a-In-Zn-O (cation ratio In:Zn = 1:5), O atom (bonded to 4 Zn; 3.28 Å from the defect) at an O vacancy holding one H (charge +1; as H on metal; the missing O was bonded to 4 Zn; nearest metals Zn at 1.9 Å, Zn at 2.0 Å, Zn at 2.0 Å, Zn at 2.8 Å and Zn at 3.1 Å)
functional: LAK on r²SCAN geometries
remark: such values missed their lab check; a learned potential made the glass
C_Q(¹⁷O): 1.75 MHz

amorphous Ga-Zn oxide (Ga:Zn = 1:1), O atom (bonded to 2 Ga and 1 Zn; 3.29 Å from the defect) at interstitial H (charge -1; as H on metal; nearest metals Zn at 1.7 Å, Zn at 1.9 Å, Zn at 2.3 Å, Zn at 2.8 Å and Zn at 3.0 Å)
functional: HSE06 on r²SCAN geometries
remark: such values missed their lab check; a learned potential made the glass; usually not the lowest form at this charge; includes a lasting rearrangement of the glass
C_Q(¹⁷O): 4.38 MHz

a-In-Zn-O (cation ratio In:Zn = 1:3), O atom (bonded to 4 Zn; 3.33 Å from the defect) at an O vacancy holding one H (charge -1; as H on metal; the missing O was bonded to 1 In and 3 Zn; nearest metals Zn at 1.5 Å, Zn at 1.7 Å, Zn at 1.8 Å, Zn at 2.6 Å and Zn at 2.9 Å)
functional: r2SCAN
remark: such values missed their lab check; a learned potential made the glass; metals trap two of the electrons, and in HSE06 such forms are almost never as stable as charge +1
C_Q(¹⁷O): -1.76 MHz
electric field gradient asymmetry parameter: 0.74

amorphous indium gallium zinc oxide with an atomic ratio of In:Ga:Zn = 2:1:3, O atom (bonded to 1 In, 1 Ga and 2 Zn; 3.31 Å from the defect) at interstitial H (charge -1; as H on metal; nearest metals In at 1.7 Å, Ga at 2.6 Å, Zn at 2.7 Å, Ga at 2.8 Å and Zn at 3.1 Å)
functional: LAK on r²SCAN geometries
remark: such values missed their lab check; a learned potential made the glass; usually not the lowest form at this charge; includes a lasting rearrangement of the glass
C_Q(¹⁷O): -1.00 MHz

amorphous indium gallium zinc oxide with an atomic ratio of In:Ga:Zn = 10:1:1, O atom (bonded to 3 In; 3.53 Å from the defect) at an O vacancy holding one H (charge -1; as H on metal; the missing O was bonded to 3 In; nearest metals Ga at 1.6 Å, In at 2.1 Å, In at 2.1 Å, In at 2.2 Å and In at 3.9 Å)
functional: r2SCAN
remark: such values missed their lab check; a learned potential made the glass; it may ionize in a larger cell; metals trap two of the electrons, and in HSE06 such forms are almost never as stable as charge +1
C_Q(¹⁷O): -4.46 MHz
electric field gradient asymmetry parameter: 0.88

low-density a-InGaZnO4 model with ρ = 5.53 g·cm⁻³, O atom (bonded to 2 In, 1 Ga and 1 Zn; 3.03 Å from the defect) at an O vacancy holding one H (charge +1; as H on metal; the missing O was bonded to 1 In, 1 Ga and 1 Zn; nearest metals Ga at 1.7 Å, Zn at 2.0 Å, In at 2.3 Å, Ga at 2.8 Å and Ga at 3.3 Å)
functional: r2SCAN
remark: such values missed their lab check; a learned potential made the glass; includes a lasting rearrangement of the glass
C_Q(¹⁷O): -1.72 MHz
electric field gradient asymmetry parameter: 0.85

amorphous indium gallium zinc oxide with an atomic ratio of In:Ga:Zn = 2:3:1, O atom (bonded to 1 In, 1 Ga and 2 Zn at 1.88 to 2.28 Å), melt-quench model no. 1, without defects
functional: r²SCAN with semicore states
remark: such values missed their lab check; a learned potential made the glass
C_Q(¹⁷O): 4.28 MHz

amorphous indium gallium zinc oxide with an atomic ratio of In:Ga:Zn = 4:2:3, O atom (bonded to 1 In and 3 Zn at 1.99 to 2.11 Å), melt-quench model no. 6, without defects
functional: HSE06 on r²SCAN geometries
remark: such values missed their lab check; a learned potential made the glass
C_Q(¹⁷O): 1.79 MHz